First-principles data

TiCo2Al2 in I4/mmm, neutral H interstitial, 25-atom cell by DFT-HSE06 (remark: doubtful) -> total magnetization of the cell 16.74 Bohr magnetons
NaTl2BiI6 in R3, Pb substituting for Tl (site 1 of 2), 25% Pb by DFT (LDA) -> total magnetization of the cell 0.999 Bohr magnetons, highest spin moment of any atom 0.225 Bohr magnetons
CdHgZn₂S₄ in P4̄2m, neutral vacant Hg site (Va_{Hg}), 32-atom cell by WC (remark: doubtful: the moment doesn't fit the electron count, so bands are partly filled on this k-mesh) -> total magnetization of the cell 0.987 Bohr magnetons, highest spin moment of any atom 0.174 Bohr magnetons
KNa2YI6 in R3, neutral H interstitial, 30-atom cell by mBJ -> total magnetization of the cell 1 Bohr magnetons, highest spin moment of any atom 0.275 Bohr magnetons
BaSr₂Hf₃O₉ in P4/mmm, Y substituting for Hf (Y_{Hf}) (site 1 of 2), 1 in 6 by DFT-r2SCAN -> total magnetization of the cell 1 Bohr magnetons, highest spin moment of any atom 0.101 Bohr magnetons
tetragonal rutile SnO₂, Ru substituting for Sn (Ru_{Sn}), 1 in 8 by r2SCAN+D3(BJ)-ATM -> total magnetization of the cell 2 Bohr magnetons, highest spin moment of any atom 1.309 Bohr magnetons
SrV₃O₇ in Pmmn, Bi substituting for vanadium (Bi_{V}) (9-fold site), 1 in 12 by DFT-r2SCAN -> total magnetization of the cell 10 Bohr magnetons, highest spin moment of any atom 0.773 Bohr magnetons
KHgTlTe in F-43m, Bi substituting for Te, 1 in 8 by DFT-r2SCAN -> total magnetization of the cell 1 Bohr magnetons, highest spin moment of any atom 0.292 Bohr magnetons
Ta2O5 in Cmmm, Y substituting for Ta, 1 in 8 by PBEsol+SOC (remark: doubtful: the moment doesn't fit the electron count, so bands are partly filled on this k-mesh) -> total magnetization of the cell 0.933 Bohr magnetons, highest spin moment of any atom 0.191 Bohr magnetons, largest magnitude of the atomic orbital moment μL 0.002 Bohr magnetons
In₄Ga₃As₇ in P1, neutral vacant As site (Va_{As}) (site 2 of 7), 28-atom cell by DFT-PBEsol (remark: doubtful) -> total magnetization of the cell 0.301 Bohr magnetons, highest spin moment of any atom 0.037 Bohr magnetons
SrRuOsO₆ in P312, N substituting for O (N_{O}), 16.7% N by DFT-PBEsol (remark: doubtful: the moment doesn't fit the electron count, so bands are partly filled on this k-mesh) -> total magnetization of the cell 0.859 Bohr magnetons, highest spin moment of any atom 0.469 Bohr magnetons
Cs₂As₃ in Fmmm, Pb substituting for As (Pb_{As}) (site 2 of 2), 1 in 18 by PBEsol+D3(BJ) (remark: doubtful: the moment doesn't fit the electron count, so bands are partly filled on this k-mesh) -> total magnetization of the cell 0.654 Bohr magnetons, highest spin moment of any atom 0.150 Bohr magnetons
NaLa₂RuO₆ in P2₁/c, Mg substituting for Na (Mg_{Na}), 1 in 4 by DFT-PBEsol (remark: not the ground state) -> total magnetization of the cell 11 Bohr magnetons, highest spin moment of any atom 1.524 Bohr magnetons
Mg₃Cd₄S₄Se₃ in P1, Bi substituting for S (Bi_{S}) (next to 1 Cd and 3 Mg), 1 in 8 by DFT-r2SCAN -> total magnetization of the cell 0.999 Bohr magnetons, highest spin moment of any atom 0.338 Bohr magnetons
PbSe₂ in I4/mcm, C substituting for Se (C_{Se}), 6.25% C by DFT (LDA) (remark: doubtful) -> total magnetization of the cell 0.247 Bohr magnetons, highest spin moment of any atom 0.078 Bohr magnetons
Cr₂FeGaN in P4/mmm, neutral Ga-on-Cr antisite (Ga_{Cr}), 30-atom cell by DFT-r2SCAN (remark: doubtful) -> total magnetization of the cell 36.82 Bohr magnetons, highest spin moment of any atom 2.461 Bohr magnetons
Mg₁₄MnGa in P6̄m2, neutral Ga-on-Mg antisite (Ga_{Mg}) (next to 1 Ga, 10 Mg and 1 Mn), 48-atom cell by DFT-r2SCAN (remark: doubtful) -> total magnetization of the cell 11.67 Bohr magnetons
CuPbF₆ in P1̄, neutral vacant Pb site (Va_{Pb}), 32-atom cell by DFT-PBEsol (remark: doubtful: a missing or small moment may come from starting with too little spin, or none) -> total magnetization of the cell 4 Bohr magnetons, highest spin moment of any atom 0.968 Bohr magnetons
BaMgBiF in P4/nmm, Ag substituting for Mg (Ag_{Mg}), 1 in 8 by r2SCAN+rVV10 (remark: doubtful) -> total magnetization of the cell 1 Bohr magnetons
2H-MoSe₂ in P6₃/mmc, Sn substituting for Mo (Sn_{Mo}), 1 in 8 by r2SCAN+D3(BJ) -> total magnetization of the cell 1.988 Bohr magnetons, highest spin moment of any atom 0.501 Bohr magnetons
Ga₄SeS₃ in C2/m, Pb substituting for Ga (Pb_{Ga}) (site 4 of 4), 1 in 24 by HLE16 -> total magnetization of the cell 0.997 Bohr magnetons, highest spin moment of any atom 0.248 Bohr magnetons
CuPN₂ in I4̄2d, Ni substituting for P (Ni_{P}), 1 in 8 by DFT-PBEsol (remark: doubtful: the moment doesn't fit the electron count, so bands are partly filled on this k-mesh) -> total magnetization of the cell 2.786 Bohr magnetons, highest spin moment of any atom 1.198 Bohr magnetons
Cs₆Tl₃Ti₃Br₁₆Cl₂ in I4mm, far pair by MGGAC -> total magnetization of the cell 2.999 Bohr magnetons, highest spin moment of any atom 0.937 Bohr magnetons
Cu₂Al₂S₃Te in C2, As substituting for Te (As_{Te}), 1 in 4 by r2SCAN+D3(BJ) (remark: doubtful: the moment doesn't fit the electron count, so bands are partly filled on this k-mesh) -> total magnetization of the cell 0.894 Bohr magnetons, highest spin moment of any atom 0.161 Bohr magnetons